DFT results

crystal	space group	case	theory	remark	result
CoNiAsP	Pmm2, No. 25	-	PET-OMat-S (machine-learned potential)	doubtful: the cell and its end members may not have kept one structure	mixing energy relative to CoNiAs$_2$ and CoNiP$_2$ in the Pmma structure 14.53 meV atom⁻¹
Na2H6SnO6	R-3	sheet, 2 layers	vdW-DF-C09	-	cleaving energy 0.63 J/m²
TiMoN$_2$	P$\bar{3}$m1, No. 164	-	r2SCAN	-	cell parameter a 2.863 Å; lattice parameter c 5.543 Å
SnSi$_2$Ge$_3$	P3m1, No. 156	neutral Si$_{\mathrm{Ge}}$ (next to 4 Si), 24-atom cell, from the pure elements	PBEsol	-	formation energy E$_f$ 0.04 eV